1. hexagonal GaN, pair made of F at the N position and Be at the Ga position, charge -1, atom: N with 1 Be at 1.75 Å and 3 Ga at 1.91 to 1.95 Å, 1.8 Å from the defect: PBEsol ΔSCF on r²SCAN geometries (remark: such values missed their lab check) ΔBE(N 1s) vs. defect-free bulk -0.79 eV
2. anatase TiO2 (space group I41/amd), N on O's site, net spin 0 μB at charge +1 and 1 μB at charge 0, in a metastable form at charge +1: DD-r²SCAN (remark: one charge is never the lowest (negative U); a lower electronic state was found; the host also self-traps holes; such barriers missed their lab check, and real ones can be far lower) hole capture barrier E_b (classical, CCD, initial charge state q = 0) 0.01 eV, hole capture barrier from Marcus theory (initial charge state 0) 0.02 eV
3. SiC (space group P63mc, hexagonal), Sn on Si's site at the Si core of the Frank partial of vacancy type, 4H polytype, b = 1/4[0001], line direction ⟨11-20⟩, fault plane (0001), lowest-energy core found, one defect every 12.3 Å along the line: HSE06 on r²SCAN geometries (remark: not checked against measurements) lowest-formation-energy charge state in the dislocation core, E_F at midgap 0.00 e, ground-state charge of the defect in bulk material away from the dislocation, E_F at the middle of the band gap 0.00 e, charge transition level ε(+2/0) at the dislocation core, relative to the bulk VBM 0.88 eV
4. rearranged form of fluorinated α-Al2O3(1-102), with terminal F and bridging F, after adsorbing 6.6 HF per nm², in-plane supercell area: 1.22 nm2: HSE06//r²SCAN+rVV10 (remark: a rebuilt layer, which a real surface needn't reach) vacuum potential energy step change from the unmodified surface, relative to the deep-slab potential -0.48 eV
5. cubic BAs, Be interstitial migration, path: the lowest for long-range travel, charge +2: DFT (PBEsol) (remark: not checked against measurements) ΔP_min, lowest principal value of the transition-state elastic dipole tensor less the orientational average of the ground-state one (P > 0 for expansion) 0.3 eV, ΔP_2 (ΔP_1 ≤ ΔP_2 ≤ ΔP_3), principal values of the saddle-point elastic dipole minus the orientation-averaged ground-state dipole, positive = expansive 3.0 eV, maximum eigenvalue of the elastic dipole difference P_saddle − ⟨P_gs⟩, with ⟨ ⟩ the average over orientations (positive = expansive) 3.0 eV
6. monoclinic HfO2, pair made of an O vacancy and Sr at the Hf position, O site in a shell of 3 Hf, mean radius 2.08 Å, charge states 0 and -1 with net moments of 0 μB and 1 μB respectively: hybrid DFT (HSE06) charge-state transition level (0/-) referenced to the VBM 4.37 eV, charge-state transition level (0/-) under the CBM 1.35 eV
7. RP Sr4Sn3O10, unstressed P21/c structure: r²SCAN+rVV10 (remark: not checked against measurements; the Ruddlesden-Popper cell can't hold tilts that may lower it) mean strontium–ligand distance 2.653 Å, shortest bond distance involving strontium 2.421 Å, effective coordination number (ECoN) of Sr 7.7, maximum Sr displacement from the ideal position 0.15 Å, mean tin–ligand distance 2.054 Å, shortest bond distance involving tin 2.043 Å
8. ZnS (space group F-43m, cubic), [100] tensile deformation with full transverse and shear relaxation: DFT (r2SCAN) d(Zn–S) of the most stretched bond at tensile strain ε = 0% 2.335 Å, d(Zn–S) of the most stretched bond at tensile strain ε = 1% 2.337 Å, d(Zn–S) of the most stretched bond at tensile strain ε = 2.5% 2.340 Å, d(Zn–S) of the most stretched bond at tensile strain ε = 5% 2.348 Å, d(Zn–S) of the most stretched bond at tensile strain ε = 7.5% 2.356 Å, d(Zn–S) of the most stretched bond at tensile strain ε = 10% 2.366 Å